NTi2Zr (Cmmm) by r²SCAN -> mean imaginary relative permittivity ε″ due to interband transitions in the 800–2500 nm range 32.2, ⟨σ_abs⟩/V over the 700–1350 nm band for a small sphere in H₂O 4.02 μm² per μm³, ⟨σ_abs⟩/V over the 400–700 nm band for a small sphere in H₂O 17.0 μm² per μm³
BTaW (P4/mbm) by r²SCAN -> mean imaginary relative permittivity ε″ due to interband transitions in the 800–2500 nm range 42.2, ⟨σ_abs⟩/V over the 700–1350 nm band for a small sphere in H₂O 5.3 μm² per μm³, ⟨σ_abs⟩/V over the 400–700 nm band for a small sphere in H₂O 11.7 μm² per μm³
C2In2Nb3Ta (P3m1) by r²SCAN -> mean imaginary relative permittivity ε″ due to interband transitions in the 800–2500 nm range 25.2, ⟨σ_abs⟩/V over the 700–1350 nm band for a small sphere in H₂O 6.1 μm² per μm³, ⟨σ_abs⟩/V over the 400–700 nm band for a small sphere in H₂O 10.5 μm² per μm³
Heusler Co2GeTi by r²SCAN -> mean imaginary relative permittivity ε″ due to interband transitions in the 800–2500 nm range 8.4, ⟨σ_abs⟩/V over the 700–1350 nm band for a small sphere in H₂O 2.33 μm² per μm³, ⟨σ_abs⟩/V over the 400–700 nm band for a small sphere in H₂O 4.8 μm² per μm³
Sc2N (I41/amd) by r²SCAN -> mean imaginary relative permittivity ε″ due to interband transitions in the 800–2500 nm range 17.0, ⟨σ_abs⟩/V over the 700–1350 nm band for a small sphere in H₂O 10.4 μm² per μm³, ⟨σ_abs⟩/V over the 400–700 nm band for a small sphere in H₂O 17.6 μm² per μm³
ullmannite-type NiSbSe by r²SCAN -> mean imaginary relative permittivity ε″ due to interband transitions in the 800–2500 nm range 30.0, ⟨σ_abs⟩/V over the 700–1350 nm band for a small sphere in H₂O 5.2 μm² per μm³, ⟨σ_abs⟩/V over the 400–700 nm band for a small sphere in H₂O 10.4 μm² per μm³
GeS3Sc4 (I4/mmm) by r²SCAN -> mean imaginary relative permittivity ε″ due to interband transitions in the 800–2500 nm range 5.9, ⟨σ_abs⟩/V over the 700–1350 nm band for a small sphere in H₂O 15.5 μm² per μm³, ⟨σ_abs⟩/V over the 400–700 nm band for a small sphere in H₂O 18.8 μm² per μm³
Ge2HfZr2 (P4/mbm) by r²SCAN -> mean imaginary relative permittivity ε″ due to interband transitions in the 800–2500 nm range 28.5, ⟨σ_abs⟩/V over the 700–1350 nm band for a small sphere in H₂O 6.1 μm² per μm³, ⟨σ_abs⟩/V over the 400–700 nm band for a small sphere in H₂O 13.3 μm² per μm³
Al3FeMn2 (P4/mmm) by r²SCAN -> mean imaginary relative permittivity ε″ due to interband transitions in the 800–2500 nm range 36.7, ⟨σ_abs⟩/V over the 700–1350 nm band for a small sphere in H₂O 5.0 μm² per μm³, ⟨σ_abs⟩/V over the 400–700 nm band for a small sphere in H₂O 17.9 μm² per μm³
GeSe3Y4 (I4/mmm) by r²SCAN -> mean imaginary relative permittivity ε″ due to interband transitions in the 800–2500 nm range 5.3, ⟨σ_abs⟩/V over the 700–1350 nm band for a small sphere in H₂O 19.0 μm² per μm³, ⟨σ_abs⟩/V over the 400–700 nm band for a small sphere in H₂O 16.9 μm² per μm³
Fe2Si2Y (I4/mmm) by r2SCAN+rVV10 -> mean imaginary relative permittivity ε″ due to interband transitions in the 800–2500 nm range 27.2, ⟨σ_abs⟩/V over the 700–1350 nm band for a small sphere in H₂O 6.8 μm² per μm³, ⟨σ_abs⟩/V over the 400–700 nm band for a small sphere in H₂O 17.1 μm² per μm³